DFT results

Task: estimate the PBEsol at r2SCAN's lattice result for the P_{Si}-P_{Si} associate in β-Si3N4 (charge -2, C1 symmetry, local vibrational mode: the 2nd highest of 4 found about its light atoms, mostly of atoms other than the defect's P, in a phonon gap) (remark: its lab check passed, but had no case like this; further local modes may be missing).
Answer: harmonic wavenumber 817 1/cm

Q: What does HSE06 + transition-state theory with a kT/h prefactor give for a Si dangling bond (backed by two Si and one Ge) near the interface of HfO2/SiO2 on Si0.5Ge0.5(001) strained to Si (0.6 Å into the Si0.5Ge0.5 from interface 4, the lower (001) face of Si0.5Ge0.5 against SiO2, total charge 0, reaction: Si• + H2 → Si-H + H) (remark: one path at one site in one model; the released atom ends up bonded, not free; more than one step, with one saddle converged; the products have a lower arrangement; this method missed its lab check)?
A: The base-10 logarithm of the reverse rate constant (s⁻¹) including zero-point energy at 125 °C is 5.0 and the base-10 logarithm of the reverse rate constant (s⁻¹) including zero-point energy at 400 °C is 8.5.

Q: What does r2SCAN+rVV10 give for bis(ethylbenzene)molybdenum adsorbed on a full inhibitor layer of butylphosphonic acid (bound by BuPO3H2 → PC4H10O3* + ½ H2; 5.9 per nm²) on Mo(110) (clean surface) (A = 1.54 nm² per cell)?
A: The minimum molecule–inhibitor H–H distance is 2.19 Å, the height of the precursor Mo atom above the topmost heavy atom of the undisturbed layer is 3.9 Å and the Bader charge of the adsorbate is 0.01 e.

Task: estimate the PBE0-D3(BJ) on r2SCAN+rVV10 geometries result for one NH3 molecule in hydrogenated amorphous Si network (H12Si108) in which 10% of the atoms are H (at the limiting aperture of a single model cell, centered 1.01 Å from the closest atom of the undeformed glass, with a nearest contact of 1.89 Å from diffusant N to network Si) (remark: not checked against measurements; a learned potential made the glass; bonds of the glass change; for the intact gas, which may also react with the glass; the gas only turns or shifts at the saddle; the barrier is only a lower bound for its path; a lower path may be missing; the top is approximate, as no saddle converged).
Answer: activation energy for permeation, from the gas phase to the top of the easiest path through the glass 4.15 eV and diffusion barrier (highest point on the lowest-barrier path through the glass, relative to the lowest-energy site) 5.50 eV